crystal & symmetry & case & experiment & method & remark & ΔH$_f$ [eV per atom] \\
\hline
HMnO2 & Cmcm & - & HMnO2 (monoclinic, P21/c): formation enthalpy -1.5 eV/atom (298 K) & r²SCAN & - & -1.66 \\
MgGeV$_2$O$_8$ & Amm2 & - & - & GGA-PBE & - & -1.97 \\
α-quartz SiO2 & P3221 & - & formation enthalpy -910.9 kJ/mol (low quartz (α-quartz), 298 K) & GGA-PBE & - & -2.62 \\
IrCu$_5$Al$_6$ & Pmmm & - & - & r²SCAN+SOC & doubtful: it includes the strain energy of another functional's geometry & -0.35 \\
ordered BaCd$_{0.5}$Hg$_{0.5}$Te$_2$ & Pmn2$_1$ & - & - & GGA-PBEsol & - & -0.98 \\
HfVGa4 & Pmmm & - & - & DFT-LDA & doubtful: it includes the strain energy of another functional's geometry & -0.15 \\
ordered Sc$_{0.75}$Ga$_{0.25}$N & Pmmm & - & - & DFT-LDA & doubtful: it includes the strain energy of another functional's geometry & -2.01 \\
In$_4$Ga$_2$PSb$_5$ & P3m1 & - & - & GGA-PBEsol & - & -0.07 \\
lead metaantimonate (PbSb$_2$O$_6$) & R3 & - & - & SevenNet-l3i5 (machine-learned potential) & - & -1.18 \\
Hf$_3$SiO$_4$ & Imm2 & - & - & DFT-LDA & doubtful: it includes the strain energy of another functional's geometry & -2.38 \\
B3Al3N5P & P3m1 & - & - & DFT-LDA & doubtful: it includes the strain energy of another functional's geometry & -1.01 \\
Nb$_2$Cu$_3$Ag & R-3m & - & - & GGA-PBE & - & 0.26 \\
RbS$_4$I & F-43m & - & - & GGA-PBE & - & 0.35 \\
Hf$_2$ZrC$_3$ & I4/mmm & - & - & GGA-PBE & - & -0.98 \\
TiW2NbO8 & P2/m & - & - & r²SCAN & doubtful: it includes the strain energy of another functional's geometry & -2.46 \\
ordered Sn$_{0.25}$Si$_{0.75}$O$_2$ & P3m1 & - & - & GGA-PBEsol & - & -2.41 \\
HgBe2STe2 & P3m1 & - & - & PET-OMat-S (machine-learned potential) & - & -0.28 \\
SnRuSr$_2$O$_6$ & I4/m & - & - & GGA-PBEsol & - & -2.06 \\
SnGe7SSe7 & Pm & - & - & rVV10 & - & -0.30 \\
CuGaTe2 & R3m & - & CuGaTe2 (I-42d): formation enthalpy -168.2 kJ/mol & RPBE & doubtful: it includes the strain energy of another functional's geometry & -0.23 \\
ordered MgSe$_{0.75}$S$_{1.25}$ & P1 & - & - & MACE-MPA-0 (machine-learned potential) & - & -0.78 \\
B$_7$N$_6$P & I-4m2 & - & - & PET-OMAD-S (machine-learned potential) & - & -1.04 \\
YSc2N3 & Cmcm & - & - & DFT-LDA & doubtful: it includes the strain energy of another functional's geometry & -2.04 \\
CrW$_2$CN$_2$ & Imm2 & - & - & r²SCAN & not the ground state; doubtful: it includes the strain energy of another functional's geometry & -0.13 \\
Sr$_2$SnTiO$_6$ & P4/mmm & initial structure: P4mm & - & DFT-LDA & doubtful: it includes the strain energy of another functional's geometry & -3.04 \\
ordered Ga$_{0.375}$Al$_{0.625}$As & P3m1 & ordering with P3m1 symmetry, 12% of pairs unlike & - & GGA-PBE & - & -0.43 \\
CoCuHg$_2$ & P4/mmm & - & - & LAK & doubtful: it includes the strain energy of another functional's geometry & 0.69 \\
Cd2SSe & P3m1 & - & - & revPBE+D3(BJ) & - & -0.59 \\
V$_6$CN$_5$ & P2/m & - & - & PET-MAD-S 1.6 (machine-learned potential) & - & -1.10 \\
CdMgC2S6 & R-3 & - & - & PET-OMat-S (machine-learned potential) & - & -0.14 \\
CoZn$_2$O$_3$ & Cm & - & - & r²SCAN & doubtful: it includes the strain energy of another functional's geometry & -1.47 \\
Cu$_2$ZnSiO$_4$ & P-3m1 & - & - & RPBE & doubtful: it includes the strain energy of another functional's geometry & -0.83 \\